First-principles data

## orthorhombic Hf2SbSc (space group Cmcm, orthorhombic)
DFT (r2SCAN) results
elongation of the equilibrium shape: 1
flatness of the equilibrium shape: 1.5
share of the equilibrium shape on its main form of face: 40 %
mean surface energy of the equilibrium shape: 1.31 J/m²
formation energy of a 5 nm particle: -0.350 eV per atom
sphericity of the equilibrium shape: 0.89

## tetragonal Co4FeGa5 (space group P4/mmm, tetragonal)
DFT (r2SCAN) results
net moment: 0.00 μB per atom

## chalcopyrite zinc silicon arsenide (space group I-42d, tetragonal)
r2SCAN+rVV10 results
energy of the cheapest swap of two unlike atoms: 1.16 eV

## tetragonal B2Nb3 (211) surface (space group P4/mbm, tetragonal)
DFT (PBEsol) results
work function: 4.00 eV
observed: B2Nb3 (P4/mbm): work function = 3.37 eV (298 K)

## orthorhombic O4SnZr (space group Cmmm, orthorhombic), start: r²SCAN
GW (G0W0@r2SCAN) results
theoretical band gap: 4.36 eV

## hexagonal As3Ca2Pd4 (space group P-62m, hexagonal)
DFT (r2SCAN) results
shear modulus: 28 GPa
Young's modulus: 77 GPa

## Pb6GeO8 (space group P63mc)
DFT (r2SCAN) results
energy of formation: -1.38 eV per atom

## CdAs2 (space group P-3m1)
r2SCAN+rVV10 results
net moment: 0.00 μB per atom

## monoclinic Au4Sn (space group C2/m, monoclinic)
r2SCAN+rVV10 results
shear modulus: 14 GPa
Young's modulus: 41 GPa

## antipolar orthorhombic zirconium oxide (121) surface
DFT (r2SCAN) results
ionization potential: 7.05 eV

## trigonal Fe2Ga3Mn4 (space group P-3m1, trigonal)
DFT (r2SCAN) results
net moment: 2.10 μB per atom

## triclinic Al8FH47Li8Rb16 (space group P1, triclinic)
r2SCANh results
theoretical band gap with spin-orbit coupling: 3.74 eV
density: 2.44 g/cm³
energy above competing phases: 1 meV/atom